- C<sub>2</sub>H<sub>6</sub> adsorbed on the hydroxylated anatase TiO<sub>2</sub> (001) surface (4.7 terminal OH nm⁻²), undissociated, 0.78 molecules/nm²: RPBE-D3//r²SCAN+rVV10 (remark: not checked against measurements; the real surface's reconstruction is left out) adsorption energy, negative when adsorption is favourable -0.32 eV
- Ru(C6H6)(chd) adsorbed on Ru(0001) precovered with 10.1 H per nm², 1.59 nm² cell, chd: 1,3-cyclohexadiene: RPBE//rev-vdW-DF2 (remark: the same calculation in rev-vdW-DF2 missed its lab check on clean surfaces; the search may have missed a lower arrangement of the layer) surface binding energy of the adsorbate, E<sub>b</sub> (negative if bound) 0.57 eV, adsorption energy difference from the bare surface (positive if weaker) 0.37 eV
- EtSH adsorbed on bare α-quartz SiO2(0001), closed by siloxane bridges, undissociated, 0.70 molecules/nm²: r²SCAN+rVV10 (remark: not checked against measurements) adsorption energy, negative when adsorption is favourable -0.30 eV
- Mo((CH3)3CN)2Cl2 adsorbed on Mo(110): RPBE//rev-vdW-DF2 (remark: the same calculation in rev-vdW-DF2 missed its lab check; some starts fell apart, so it may be short-lived) surface binding energy of the adsorbate, E<sub>b</sub> (negative if bound) -2.32 eV, formation energy relative to Mo(s), CH<sub>4</sub>(g), NH<sub>3</sub>(g), HCl(g) and H<sub>2</sub>(g) 4.52 eV
- C<sub>2</sub>H<sub>4</sub> adsorbed on the Si-terminated NbSi<sub>2</sub>(10-12) surface: rev-vdW-DF2 (remark: this method missed its lab check) surface binding energy of the adsorbate, E<sub>b</sub> (negative if bound) -1.16 eV, formation energy with CH<sub>4</sub>(g) and H<sub>2</sub>(g) as reference states 1.20 eV
- AlMe3 adsorbed on fluorinated monoclinic HfO2(001), with 7.6 bridging F per nm², undissociated, 0.95 molecules/nm²: RPA+rSE@PBEsol//r²SCAN+rVV10 (remark: not checked against measurements; one of several forms of this termination; counts from the monomer, though the vapour can be largely dimers; the surface is metastable, as it has a lower form) adsorption energy, negative when adsorption is favourable -1.68 eV
- CoCp2 adsorbed on Co/Si-terminated CoSi(100) precovered with 20.5 Co per nm², periodic surface cell of 1.56 square nanometres: optB88-vdW//rev-vdW-DF2 (remark: the same calculation in rev-vdW-DF2 missed its lab check on clean surfaces; it may split as it lands) surface binding energy of the adsorbate, E<sub>b</sub> (negative if bound) -1.73 eV, adsorption energy difference from the bare surface (positive if weaker) -0.32 eV
- N/β-Ga<sub>2</sub>O<sub>3</sub>(010) (bare surface), θ = 0.73 nm⁻²: HSE06-D3//r²SCAN+rVV10 (remark: not checked against measurements; the surface is metastable, as it has a lower form; a bond of the surface opens) adsorption energy, negative when adsorption is favourable -2.37 eV, adsorption energy with respect to 1/2 N<sub>2</sub>(g) 2.54 eV
- benzene adsorbed on amorphous Al2O3 with 7.2 OH per nm², undissociated, 0.90 molecules/nm²: rev-vdW-DF2//r²SCAN+rVV10 (remark: not checked against measurements; one small patch, and a learned potential made the glass; the surface is metastable, as it has a lower form) adsorption energy, negative when adsorption is favourable -0.61 eV
- CH3CH2CHCH2 adsorbed on Ir(111): r²SCAN+rVV10//rev-vdW-DF2 (remark: the same calculation in rev-vdW-DF2 missed its lab check) surface binding energy of the adsorbate, E<sub>b</sub> (negative if bound) -1.67 eV, formation energy with CH<sub>4</sub>(g) and H<sub>2</sub>(g) as reference states 2.22 eV
- TaCl<sub>5</sub> on the bare p(2×2)-reconstructed Si(100) surface with buckled dimers, undissociated, 0.85 molecules/nm²: RPBE-D3//r²SCAN+rVV10 (remark: the same calculation in r2SCAN+rVV10 missed its lab check; partly dissociated, with a bond stretched by over 18%; at best metastable, as a reacted form is lower in r2SCAN+rVV10) adsorption energy, negative when adsorption is favourable -1.85 eV
- GeCl4 adsorbed on bare Ge(100), with buckled dimers (p(2×2)), coverage 0.78 per nm², intact: HSE06-D3//r²SCAN+rVV10 (remark: the same calculation in r2SCAN+rVV10 missed its lab check; at best metastable, as a reacted form is lower in r2SCAN+rVV10) adsorption energy, negative when adsorption is favourable -0.65 eV